DFT results

At the DFT-r2SCAN level, Er3Ru4Ge13 (#223) shows a nearest neighbours (Ru–Ge) of 2.46 Å, a nearest neighbours (Ge–Ge) of 2.62 Å and a nearest neighbours (Er–Ge) of 3.16 Å.

According to DFT-r2SCAN, Sc3Cu2Ge4 (#12) has a nearest neighbours (Cu–Ge) of 2.39 Å, a nearest neighbours (Sc–Cu) of 2.77 Å and a nearest neighbours (Sc–Ge) of 2.78 Å.

At the DFT-r2SCAN level, Li8Pb3 (R-3m) shows a nearest neighbours (Li–Pb) of 2.83 Å and a nearest neighbours (Li–Li) of 2.84 Å.

According to DFT-r2SCAN, Ni15Al4Sn (#123) has a nearest neighbours (Ni–Ni) of 2.48 Å, a nearest neighbours (Ni–Al) of 2.49 Å and a nearest neighbours (Ni–Sn) of 2.52 Å.